Computed values

MgTiPt2 in Fm-3m, wavelength: 633, thickness: 10; PBEsol; yellowness b* 8; chroma C* 8; share of sunlight that a flat surface absorbs 40 %; transmittance of daylight through a film 10 nm thick 32 %; width of the hyperbolic range of photon energy 0.00 eV; contrast of the reflectance between polarisations at 633 nm 0 points
Li2Y3O5 in C2/m, wavelength: 633, thickness: 200; PBEsol; yellowness b* 28; chroma C* 34; share of sunlight that a flat surface absorbs 64 %; transmittance of daylight through a film 200 nm thick 5 %; width of the hyperbolic range of photon energy 1.19 eV; contrast of the reflectance between polarisations at 633 nm 64 points
Pb3Zn17S17 in P3m1, wavelength: 555, thickness: 200; r²SCAN; yellowness b* -3; chroma C* 5; share of sunlight that a flat surface absorbs 76 %; transmittance of daylight through a film 200 nm thick 5 %; width of the hyperbolic range of photon energy 0.44 eV; contrast of the reflectance between polarisations at 555 nm 18 points
Sc2TiPt3 in P-3m1, wavelength: 633, thickness: 10; PBEsol; yellowness b* 24; chroma C* 25; share of sunlight that a flat surface absorbs 39 %; transmittance of daylight through a film 10 nm thick 49 %; width of the hyperbolic range of photon energy 0.00 eV; contrast of the reflectance between polarisations at 633 nm 2 points
Th2SbTe5 in Amm2, wavelength: 800, thickness: 10; PBEsol; yellowness b* 4; chroma C* 5; share of sunlight that a flat surface absorbs 48 %; transmittance of daylight through a film 10 nm thick 32 %; width of the hyperbolic range of photon energy 1.07 eV; contrast of the reflectance between polarisations at 800 nm 21 points
YRu2As2 in I4/mmm, wavelength: 633, thickness: 10; PBEsol; yellowness b* 0.00; chroma C* 1; share of sunlight that a flat surface absorbs 48 %; transmittance of daylight through a film 10 nm thick 27 %; width of the hyperbolic range of photon energy 0.00 eV; contrast of the reflectance between polarisations at 633 nm 8 points
K2Ba2Pt in P-3m1, wavelength: 633, thickness: 10; r²SCAN; yellowness b* 26; chroma C* 26; share of sunlight that a flat surface absorbs 47 %; share of daylight that a film 10 nm thick passes 73 %; width of the hyperbolic range of photon energy 0.00 eV
Ba2Ir2I in R-3m, wavelength: 1550, thickness: 10; PBE; yellowness b* -8; chroma C* 10; share of sunlight that a flat surface absorbs 62 %; transmittance of daylight through a film 10 nm thick 48 %; width of the hyperbolic range of photon energy 0.22 eV; contrast of the reflectance between polarisations at 1550 nm 9 points
CsCu2Se2 in Pmm2, wavelength: 633, thickness: 10; r²SCAN; yellowness b* -2; chroma C* 32; share of sunlight that a flat surface absorbs 60 %; transmittance of daylight through a film 10 nm thick 97 %; width of the hyperbolic range of photon energy 1.64 eV; contrast of the reflectance between polarisations at 633 nm 29 points
SrTl7 in Fm-3m, wavelength: 532, thickness: 10; PBEsol; yellowness b* 0.00; chroma C* 1; share of sunlight that a flat surface absorbs 18 %; transmittance of daylight through a film 10 nm thick 25 %; width of the hyperbolic range of photon energy 0.00 eV; contrast of the reflectance between polarisations at 532 nm 0 points
BiThN in P4/nmm, wavelength: 1064, thickness: 10; r²SCAN; yellowness b* 3; chroma C* 7; share of sunlight that a flat surface absorbs 50 %; transmittance of daylight through a film 10 nm thick 33 %; width of the hyperbolic range of photon energy 1.19 eV; contrast of the reflectance between polarisations at 1064 nm 57 points
CaMgIn in P-62m, wavelength: 300, thickness: 10; PBEsol; yellowness b* 1; chroma C* 2; share of sunlight that a flat surface absorbs 32 %; transmittance of daylight through a film 10 nm thick 25 %; width of the hyperbolic range of photon energy 0.57 eV; contrast of the reflectance between polarisations at 300 nm 2 points
LiMgPtGe in F-43m, wavelength: 633, thickness: 10; PBEsol; yellowness b* -19; chroma C* 19; share of sunlight that a flat surface absorbs 41 %; share of daylight that a film 10 nm thick passes 57 %; width of the hyperbolic range of photon energy 0.00 eV
Ba2Sr2Tl in I4/mmm, wavelength: 555, thickness: 10; PBEsol; yellowness b* -4; chroma C* 5; share of sunlight that a flat surface absorbs 37 %; transmittance of daylight through a film 10 nm thick 43 %; width of the hyperbolic range of photon energy 0.00 eV; contrast of the reflectance between polarisations at 555 nm 0 points
Pt3CuAl8 in R-3m, wavelength: 532, thickness: 10; r²SCAN; yellowness b* 24; chroma C* 24; share of sunlight that a flat surface absorbs 21 %; transmittance of daylight through a film 10 nm thick 50 %; width of the hyperbolic range of photon energy 0.00 eV; contrast of the reflectance between polarisations at 532 nm 15 points
Li17Nb3Rh2Te8 in P4/nmm, wavelength: 633, thickness: 10; PBEsol; yellowness b* 3; chroma C* 4; share of sunlight that a flat surface absorbs 71 %; transmittance of daylight through a film 10 nm thick 59 %; width of the hyperbolic range of photon energy 0.00 eV; contrast of the reflectance between polarisations at 633 nm 7 points
SrMg7P in I4mm, wavelength: 532, thickness: 10; PBEsol; yellowness b* 1; chroma C* 2; share of sunlight that a flat surface absorbs 25 %; transmittance of daylight through a film 10 nm thick 25 %; width of the hyperbolic range of photon energy 0.00 eV; contrast of the reflectance between polarisations at 532 nm 11 points
Au2Ga2Te in I4/mmm, wavelength: 633, thickness: 10; PBEsol; yellowness b* 1; chroma C* 1; share of sunlight that a flat surface absorbs 28 %; transmittance of daylight through a film 10 nm thick 18 %; width of the hyperbolic range of photon energy 0.00 eV; contrast of the reflectance between polarisations at 633 nm 13 points
LuYRh2 in Fm-3m, wavelength: 633, thickness: 10; r²SCAN; yellowness b* 24; chroma C* 24; share of sunlight that a flat surface absorbs 39 %; transmittance of daylight through a film 10 nm thick 46 %; width of the hyperbolic range of photon energy 0.00 eV; contrast of the reflectance between polarisations at 633 nm 0 points
Cd12Si23C23 in P3m1, wavelength: 450, thickness: 10; PBEsol; yellowness b* 28; chroma C* 28; share of sunlight that a flat surface absorbs 38 %; transmittance of daylight through a film 10 nm thick 60 %; width of the hyperbolic range of photon energy 0.14 eV; contrast of the reflectance between polarisations at 450 nm 5 points
Ba3Mg2Au2Te2 in R-3m, wavelength: 450, thickness: 10; r²SCAN+rVV10; yellowness b* 3; chroma C* 14; share of sunlight that a flat surface absorbs 56 %; share of daylight that a film 10 nm thick passes 40 %; width of the hyperbolic range of photon energy 0.21 eV
Li19Nb3Ru2Te6 in P4mm, wavelength: 633, thickness: 10; PBEsol; yellowness b* 5; chroma C* 6; share of sunlight that a flat surface absorbs 63 %; transmittance of daylight through a film 10 nm thick 60 %; width of the hyperbolic range of photon energy 0.00 eV; contrast of the reflectance between polarisations at 633 nm 4 points
Ba5Cu42P10 in P4/mmm, wavelength: 800, thickness: 10; r²SCAN; yellowness b* 9; chroma C* 11; share of sunlight that a flat surface absorbs 33 %; transmittance of daylight through a film 10 nm thick 52 %; width of the hyperbolic range of photon energy 0.00 eV; contrast of the reflectance between polarisations at 800 nm 3 points
Ba2Ru2Ge in Immm, wavelength: 633, thickness: 10; PBEsol; yellowness b* 1; chroma C* 2; share of sunlight that a flat surface absorbs 41 %; transmittance of daylight through a film 10 nm thick 26 %; width of the hyperbolic range of photon energy 0.00 eV; contrast of the reflectance between polarisations at 633 nm 18 points
BaNiBeP2 in I-4m2, wavelength: 800, thickness: 10; PBEsol; yellowness b* 2; chroma C* 3; share of sunlight that a flat surface absorbs 53 %; transmittance of daylight through a film 10 nm thick 51 %; width of the hyperbolic range of photon energy 0.00 eV; contrast of the reflectance between polarisations at 800 nm 5 points
KCuTe2 in P4/nmm, wavelength: 633, thickness: 10; r²SCAN; yellowness b* 9; chroma C* 14; share of sunlight that a flat surface absorbs 42 %; share of daylight that a film 10 nm thick passes 84 %; width of the hyperbolic range of photon energy 2.00 eV
LiMg2Ga2 in P4/m, wavelength: 250, thickness: 10; PBEsol; yellowness b* -2; chroma C* 2; share of sunlight that a flat surface absorbs 20 %; transmittance of daylight through a film 10 nm thick 18 %; width of the hyperbolic range of photon energy 0.00 eV; contrast of the reflectance between polarisations at 250 nm 1 points
SrZnSb2 in P4/nmm, wavelength: 555, thickness: 10; PBEsol; yellowness b* -13; chroma C* 13; share of sunlight that a flat surface absorbs 49 %; transmittance of daylight through a film 10 nm thick 30 %; width of the hyperbolic range of photon energy 1.06 eV; contrast of the reflectance between polarisations at 555 nm 5 points
LiAl2 in I4/mmm, wavelength: 633, thickness: 10; PBEsol; yellowness b* -3; chroma C* 3; share of sunlight that a flat surface absorbs 25 %; transmittance of daylight through a film 10 nm thick 9 %; width of the hyperbolic range of photon energy 0.00 eV; contrast of the reflectance between polarisations at 633 nm 23 points
Mg3Pd3SnSb2 in P3m1, wavelength: 633, thickness: 10; PBEsol; yellowness b* -6; chroma C* 49; share of sunlight that a flat surface absorbs 32 %; transmittance of daylight through a film 10 nm thick 75 %; width of the hyperbolic range of photon energy 0.00 eV; contrast of the reflectance between polarisations at 633 nm 4 points
YAlSi3 in Imma, wavelength: 300, thickness: 10; PBEsol; yellowness b* 2; chroma C* 2; share of sunlight that a flat surface absorbs 24 %; transmittance of daylight through a film 10 nm thick 13 %; width of the hyperbolic range of photon energy 0.00 eV; contrast of the reflectance between polarisations at 300 nm 9 points
Cd8Si25C25 in P3m1, wavelength: 450, thickness: 10; PBEsol; yellowness b* 37; chroma C* 37; share of sunlight that a flat surface absorbs 54 %; transmittance of daylight through a film 10 nm thick 58 %; width of the hyperbolic range of photon energy 0.24 eV; contrast of the reflectance between polarisations at 450 nm 2 points